| Formula | System | Theory | Remark | Result |
|---|---|---|---|---|
| bare (001) surface of monoclinic ZrO2 | etch step *OH + *OH → *O + H2O(g) (H2O forming from OH and a neighbouring OH; once the site has reacted with 2 HBr), periodic surface cell, 1.07 nm² in area | RPBE//r2SCAN+rVV10 | not checked against measurements; a higher saddle may lie on the way; the initial surface may have a lower form; the product is barely a minimum; the saddle covers only a later part of the step; the saddle covers only part of the step; the surface is metastable, as it has a lower form | reverse activation energy from the adsorbed products 0.02 eV |
| a-In-Zn-O (cation ratio In:Zn = 1:2) | O atom (bonded to 2 In and 3 Zn; 3.25 Å from the defect) at an O vacancy holding one H (charge +1; as H on metal; the missing O was bonded to 4 Zn; nearest metals Zn at 1.9 Å, Zn at 1.9 Å, Zn at 2.4 Å, Zn at 3.1 Å and Zn at 3.2 Å) | HSE06 on r2SCAN geometries | such values missed their lab check; a learned potential made the glass | ¹⁷O quadrupolar coupling constant C_Q -2.19 MHz |
| gas-phase dissociative ionization e⁻ + MoOCl(NMe2) → MoOCl + NMe2⁺ (rearranged) + 2 e⁻ | - | PBE0-D3(BJ)//ωB97X-D3(BJ) | not checked against measurements; a ground state's spin is unsure | thermochemical threshold at 0 K 9.16 eV |
| dissociation of adsorbed SiHCl3 into adsorbed SiHCl2 and adsorbed Cl on the Si-terminated (10-12) surface of TaSi2 precovered with 7.9 Cl per nm² | slab area 1.53 × 10⁻¹⁴ cm² per cell | harmonic transition-state theory on RPBE//rev-vdW-DF2 | the surface itself rearranges; the layer rearranges into a lower form than its reference; the layer has a lower arrangement that the search missed; counts from the reactant's rearranged layer; the top may be too high, as its layer is in a higher form than the reactant's; may include a further rebuilding of the surface; may be too fast, as any rise to the separated fragments isn't counted; the reactant is unbound in this method, so this means little | 200 °C forward rate constant, log10(k/s⁻¹) -18.8; 300 °C forward rate constant, log10(k/s⁻¹) -13.5; 400 °C forward rate constant, log10(k/s⁻¹) -9.8 |